DFT results

Ga₈Se₅Te₃ [P3m1, no. 156]
functional: MACE-MPA-0+D3(BJ) (machine-learned potential)
elastic constant C44: 12.55 GPa
Poisson's ratio (Hill average): 0.263

Ca3Au3PSb2 [P-62m]
functional: DFT-PBEsol
elastic constant C44: 31.45 GPa
highest zone-centre vibration of the computed cell: 250.6 cm⁻¹
Poisson's ratio (Hill average): 0.313
longitudinal speed of sound in a polycrystal: 3.710 km/s
transverse speed of sound in a polycrystal: 1.935 km/s
elastic Debye temperature: 229.9 K

MgS₂Sc [R-3m, no. 166]
functional: PET-MAD-S 1.6 (machine-learned potential)
elastic constant C44: 64.50 GPa
Poisson's ratio (Hill average): 0.263
longitudinal speed of sound in a polycrystal: 7.248 km/s
transverse speed of sound in a polycrystal: 4.110 km/s
elastic Debye temperature: 521.8 K

SrMgPd2Ga [I-4m2]
functional: PET-OMat-S (machine-learned potential)
elastic constant C44: 23.90 GPa
Poisson's ratio (Hill average): 0.366
longitudinal speed of sound in a polycrystal: 3.717 km/s
transverse speed of sound in a polycrystal: 1.710 km/s
elastic Debye temperature: 206.3 K

CoFe₄NiPd₂ [P4mm, no. 99]
functional: EAM (force field)
remark: doubtful: it relaxed to a cell whose proportions differ from the given one's by over 8%
elastic constant C44: 100.7 GPa
Poisson's ratio (Hill average): 0.375
longitudinal speed of sound in a polycrystal: 4.875 km/s
transverse speed of sound in a polycrystal: 2.180 km/s
elastic Debye temperature: 316.6 K

BeHg₄S₅ [I-4, no. 82]
functional: SevenNet-0 (machine-learned potential)
elastic constant C44: 25.83 GPa
highest zone-centre vibration of the computed cell: 486.0 cm⁻¹
Poisson's ratio (Hill average): 0.344
longitudinal speed of sound in a polycrystal: 3.353 km/s
transverse speed of sound in a polycrystal: 1.635 km/s
elastic Debye temperature: 190.0 K

AuMg₄Pd₅ [P4/mmm, no. 123]
functional: PET-MAD-S 1.6 (machine-learned potential)
remark: doubtful: the cell is unstable against strain in DFT
elastic constant C44: 61.56 GPa
Poisson's ratio (Hill average): 0.373

Zr4PtGa [P4/mcc]
functional: PET-OMat-S (machine-learned potential)
elastic constant C44: 48.80 GPa
Poisson's ratio (Hill average): 0.352
longitudinal speed of sound in a polycrystal: 4.331 km/s
transverse speed of sound in a polycrystal: 2.069 km/s
elastic Debye temperature: 253.2 K

TaW₈ [I4/mmm, no. 139]
functional: SevenNet-0 (machine-learned potential)
elastic constant C44: 27.02 GPa
Poisson's ratio (Hill average): 0.447
longitudinal speed of sound in a polycrystal: 4.201 km/s
transverse speed of sound in a polycrystal: 1.306 km/s
elastic Debye temperature: 174.3 K

AgBr₄HgLi [I-4, no. 82]
functional: PBEsol0
elastic constant C44: 7.11 GPa
highest zone-centre vibration of the computed cell: 320.1 cm⁻¹
energy of mixing from Li2HgBr4 and Ag2HgBr4 in the I-4 structure: -0.013 meV/atom
Poisson's ratio (Hill average): 0.333
longitudinal speed of sound in a polycrystal: 1.944 km/s
transverse speed of sound in a polycrystal: 0.973 km/s

V₈W [I4/mmm, no. 139]
functional: MACE-MPA-0 (machine-learned potential)
elastic constant C44: 22.29 GPa
Poisson's ratio (Hill average): 0.411
longitudinal speed of sound in a polycrystal: 5.567 km/s
transverse speed of sound in a polycrystal: 2.168 km/s
elastic Debye temperature: 306.1 K

TaW2 [P63/mmc]
functional: PET-OMat-S (machine-learned potential)
elastic constant C44: 47.73 GPa
Poisson's ratio (Hill average): 0.373
longitudinal speed of sound in a polycrystal: 4.312 km/s
transverse speed of sound in a polycrystal: 1.942 km/s
elastic Debye temperature: 250.9 K

AsCoNi [F-43m, no. 216]
functional: DFT-PBEsol
elastic constant C44: 76.93 GPa
Poisson's ratio (Hill average): 0.396

HfInSc₂ [P4/mmm, no. 123]
functional: PET-OMat-S (machine-learned potential)
elastic constant C44: 66.66 GPa
Poisson's ratio (Hill average): 0.258
longitudinal speed of sound in a polycrystal: 4.259 km/s
transverse speed of sound in a polycrystal: 2.433 km/s
elastic Debye temperature: 283.2 K

Cu₄Pt₅W [P4/mmm, no. 123]
functional: EAM (force field)
elastic constant C44: 79.73 GPa
Poisson's ratio (Hill average): 0.376
longitudinal speed of sound in a polycrystal: 3.909 km/s
transverse speed of sound in a polycrystal: 1.743 km/s
elastic Debye temperature: 245.5 K

Cu₂Ni₅Ti [I4/mmm, no. 139]
functional: EAM (force field)
elastic constant C44: 99.14 GPa
Poisson's ratio (Hill average): 0.304
longitudinal speed of sound in a polycrystal: 5.325 km/s
transverse speed of sound in a polycrystal: 2.824 km/s
elastic Debye temperature: 413.5 K

Co₃Ni₂Pd [P3m1, no. 156]
functional: MACE-MPA-0 (machine-learned potential)
elastic constant C44: 89.33 GPa
Poisson's ratio (Hill average): 0.286
longitudinal speed of sound in a polycrystal: 5.906 km/s
transverse speed of sound in a polycrystal: 3.232 km/s
elastic Debye temperature: 471.0 K

Hf₄InRh [P4/mmm, no. 123]
functional: PET-OMat-S (machine-learned potential)
elastic constant C44: 72.51 GPa
Poisson's ratio (Hill average): 0.310
longitudinal speed of sound in a polycrystal: 3.804 km/s
transverse speed of sound in a polycrystal: 1.996 km/s
elastic Debye temperature: 242.2 K

BrH₃S [R3m, no. 160]
functional: r²SCAN+D3(BJ)
remark: doubtful: it relaxed to a cell whose proportions differ from the given one's by over 8%
elastic constant C44: 10.75 GPa
Poisson's ratio (Hill average): 0.285

3R-CuInO₂
functional: DFT-HSE06
elastic constant C44: 19.29 GPa
Poisson's ratio (Hill average): 0.365
longitudinal speed of sound in a polycrystal: 5.509 km/s
transverse speed of sound in a polycrystal: 2.539 km/s
elastic Debye temperature: 355.7 K

TiY₈ [I4/mmm, no. 139]
functional: PET-MAD-S 1.6 (machine-learned potential)
elastic constant C44: 22.38 GPa
Poisson's ratio (Hill average): 0.354
longitudinal speed of sound in a polycrystal: 3.518 km/s
transverse speed of sound in a polycrystal: 1.673 km/s
elastic Debye temperature: 178.0 K

Ca₂LaNi₈Sr [R3m, no. 160]
functional: SevenNet-0 (machine-learned potential)
elastic constant C44: 22.74 GPa
highest zone-centre vibration of the computed cell: 229.0 cm⁻¹
energy of mixing from Ca3LaNi8 and Sr3LaNi8 in the R3m structure: 6.770 meV/atom
Poisson's ratio (Hill average): 0.365
longitudinal speed of sound in a polycrystal: 4.383 km/s
transverse speed of sound in a polycrystal: 2.023 km/s

LiLuRhSb [Imm2]
functional: SevenNet-0 (machine-learned potential)
elastic constant C44: 47.07 GPa
Poisson's ratio (Hill average): 0.414
longitudinal speed of sound in a polycrystal: 3.871 km/s
transverse speed of sound in a polycrystal: 1.485 km/s
elastic Debye temperature: 191.9 K

BaScSn [P4/nmm, no. 129]
functional: MACE-MPA-0 (machine-learned potential)
elastic constant C44: 16.76 GPa
Poisson's ratio (Hill average): 0.216
longitudinal speed of sound in a polycrystal: 2.970 km/s
transverse speed of sound in a polycrystal: 1.788 km/s
elastic Debye temperature: 180.3 K

BaGe₂Rh₃ [P6/mmm, no. 191]
functional: DFT-PBEsol
elastic constant C44: 78.29 GPa
Poisson's ratio (Hill average): 0.274
longitudinal speed of sound in a polycrystal: 5.144 km/s
transverse speed of sound in a polycrystal: 2.869 km/s
elastic Debye temperature: 364.0 K

Cu₃Ir₂ [R-3m, no. 166]
functional: MACE-MPA-0 (machine-learned potential)
elastic constant C44: 67.32 GPa
Poisson's ratio (Hill average): 0.313
longitudinal speed of sound in a polycrystal: 4.734 km/s
transverse speed of sound in a polycrystal: 2.471 km/s
elastic Debye temperature: 347.6 K

InZnZr₂ [I4/mmm, no. 139]
functional: PET-OMat-S (machine-learned potential)
elastic constant C44: 79.52 GPa
Poisson's ratio (Hill average): 0.331
longitudinal speed of sound in a polycrystal: 4.328 km/s
transverse speed of sound in a polycrystal: 2.173 km/s
elastic Debye temperature: 265.4 K

YSc2Pd4In [R-3m]
functional: MACE-MPA-0 (machine-learned potential)
elastic constant C44: 20.92 GPa
Poisson's ratio (Hill average): 0.367
longitudinal speed of sound in a polycrystal: 4.032 km/s
transverse speed of sound in a polycrystal: 1.849 km/s
elastic Debye temperature: 232.4 K

ILaPt [P-3m1, no. 164]
functional: PET-MAD-S 1.6+D3(BJ) (machine-learned potential)
remark: doubtful: it relaxed to a cell whose proportions differ from the given one's by over 8%
elastic constant C44: 9.59 GPa
Poisson's ratio (Hill average): 0.386

Al₅Co₂Ni₂Pt [P4/mmm, no. 123]
functional: MACE-MPA-0 (machine-learned potential)
elastic constant C44: 108.9 GPa
Poisson's ratio (Hill average): 0.328
longitudinal speed of sound in a polycrystal: 6.053 km/s
transverse speed of sound in a polycrystal: 3.062 km/s
elastic Debye temperature: 442.1 K

CrCs₂H₆Mg [P-3m1, no. 164]
functional: DFT-PBEsol
elastic constant C44: 6.02 GPa
largest spin moment on one atom: 1.504 μB
Poisson's ratio (Hill average): 0.258
longitudinal speed of sound in a polycrystal: 3.175 km/s
transverse speed of sound in a polycrystal: 1.814 km/s
elastic Debye temperature: 233.8 K

CHfN₃Zr₃ [P4mm, no. 99]
functional: PET-OMat-S (machine-learned potential)
elastic constant C44: 123.3 GPa
Poisson's ratio (Hill average): 0.240
longitudinal speed of sound in a polycrystal: 7.077 km/s
transverse speed of sound in a polycrystal: 4.137 km/s
elastic Debye temperature: 592.4 K